| compound | symmetry | case | method | remark | result |
|---|---|---|---|---|---|
| V2N | P42/mnm | - | PBEsol+DMFT | - | max. long-lived d moment (PM state) 0.223 μB; largest instantaneous d-shell moment m_inst 1.832 μB; quasiparticle mass enhancement factor m*/mb 1.344 |
| CdI2-type nickel dioxide | - | Hf(Ni), substitution level 1/9 | PBEsol+DMFT | - | max. long-lived d moment (PM state) 0.036 μB; largest instantaneous d-shell moment m_inst 1.198 μB |
| Fe2 Ir1 | C2/m | (100) facet, 12.5 Å thick film | PBEsol+DMFT | - | max. long-lived d moment (PM state) 2.761 μB; largest instantaneous d-shell moment m_inst 2.923 μB |
| Co4 Ir1 Nb1 | F4̄3m | V(Nb) (q = 0), simulation box of 24 atoms | PBEsol+DMFT | - | max. long-lived d moment (PM state) 0.802 μB; largest instantaneous d-shell moment m_inst 1.740 μB |
| N4 Nb1 Ta1 V2 | P6̄m2 | C(N) (next to 3 Ta and 3 V), substitution level 1/16 | PBEsol+DMFT | - | max. long-lived d moment (PM state) 0.172 μB; largest instantaneous d-shell moment m_inst 1.708 μB |
| As3 P1 Ru2 | Pm | Co(Ru) (next to 5 As and 1 P), substitution level 1/8 | PBEsol+DMFT | - | max. long-lived d moment (PM state) 0.525 μB; largest instantaneous d-shell moment m_inst 1.401 μB |
| Al1 Cr1 Pt2 | P4/mmm | - | PBEsol+DMFT | - | max. long-lived d moment (PM state) 3.880 μB; largest instantaneous d-shell moment m_inst 4.037 μB |
| Co3 Ga2 Y1 | P6/mmm | - | PBEsol+DMFT | - | max. long-lived d moment (PM state) 0.494 μB; largest instantaneous d-shell moment m_inst 1.501 μB |
| Co1 Fe15 | Pm3̄m | Heᵢ (q = 0), simulation box of 32 atoms | PBEsol+DMFT | - | max. long-lived d moment (PM state) 2.093 μB; largest instantaneous d-shell moment m_inst 2.501 μB |
| iron disilicide | - | slab model of the (110) surface, approx. thickness 8 Å, Co instead of the outermost Fe | PBEsol+DMFT | - | max. long-lived d moment (PM state) 0.290 μB; largest instantaneous d-shell moment m_inst 1.605 μB; quasiparticle mass enhancement factor m*/mb 1.269 |
| rock-salt lead selenide | - | Ni(Pb), substitution level 1/16 | PBEsol+DMFT | - | max. long-lived d moment (PM state) 0.904 μB; largest instantaneous d-shell moment m_inst 1.042 μB |
| Cs1 F4 Fe1 | Pbcm | Rb(Cs), substitution level 1/4 | PBEsol+DMFT | not the ground state | max. long-lived d moment (PM state) 4.803 μB; largest instantaneous d-shell moment m_inst 4.822 μB |
| Fe6 Ni1 Pd1 Pt2 | P4mm | Ga(Pt) (site 2 of 2), 25% Ga-doped | PBEsol+DMFT | - | max. long-lived d moment (PM state) 2.607 μB; largest instantaneous d-shell moment m_inst 2.799 μB |
| Fe1 Ir1 Ru1 Si1 | F4̄3m | Au(Ru), 12.5% Au-doped | PBEsol+DMFT | - | max. long-lived d moment (PM state) 2.744 μB; largest instantaneous d-shell moment m_inst 2.906 μB |
| NbAu2 | P6/mmm | - | PBEsol+DMFT | - | max. long-lived d moment (PM state) 0.131 μB; largest instantaneous d-shell moment m_inst 1.775 μB |
| Co1 Ta1 Te5 | Cmcm | nanosheet, layer count 1 | PBEsol+DMFT | - | max. long-lived d moment (PM state) 0.143 μB; largest instantaneous d-shell moment m_inst 1.324 μB; quasiparticle mass enhancement factor m*/mb 1.112 |
| Cu4 Fe1 S4 | I4̄2m | - | PBEsol+DMFT | - | max. long-lived d moment (PM state) 2.817 μB; largest instantaneous d-shell moment m_inst 3.019 μB |
| TiMoSi | Pnma | (001) surface, 4.0 Å film | PBEsol+DMFT | - | max. long-lived d moment (PM state) 0.143 μB; largest instantaneous d-shell moment m_inst 1.803 μB; quasiparticle mass enhancement factor m*/mb 1.143 |
| Al1 Fe1 Hf1 Pt1 | F4̄3m | (110) facet, 10.9 Å thick film | PBEsol+DMFT | - | max. long-lived d moment (PM state) 1.838 μB; largest instantaneous d-shell moment m_inst 2.317 μB |
| Sc3MnAl3Si2 | P31m | Sn substituting for Si, 1 in 6 | PBEsol+DMFT | not the ground state | max. long-lived d moment (PM state) 2.001 μB; largest instantaneous d-shell moment m_inst 2.607 μB |
| TaV3Pt8Ni4 | I222 | - | PBEsol+DMFT | - | max. long-lived d moment (PM state) 0.522 μB; largest instantaneous d-shell moment m_inst 1.960 μB; quasiparticle mass enhancement factor m*/mb 1.462 |
| As4 Ba1 Co6 | I4/mmm | - | PBEsol+DMFT | - | max. long-lived d moment (PM state) 0.126 μB; largest instantaneous d-shell moment m_inst 1.416 μB; quasiparticle mass enhancement factor m*/mb 1.381 |
| Cr6 P4 Ti1 | P6̄m2 | Hᵢ (q = 0), simulation box of 33 atoms | PBEsol+DMFT | - | max. long-lived d moment (PM state) 0.702 μB; largest instantaneous d-shell moment m_inst 2.051 μB |
| Cu2 Ni1 Pd3 | P4/mmm | V(Pd) (q = 0) (next to 8 Cu), simulation box of 24 atoms | PBEsol+DMFT | - | max. long-lived d moment (PM state) 0.901 μB; largest instantaneous d-shell moment m_inst 1.058 μB |